DFT (r2SCAN) gives Pd4CrCu11 (Ama2, orthorhombic) (pair in the far arrangement) a density of states within about 0.4 eV of the Fermi level of 0.386 states/eV per atom and an interaction energy of the pair (negative for attraction) of -0.014 eV.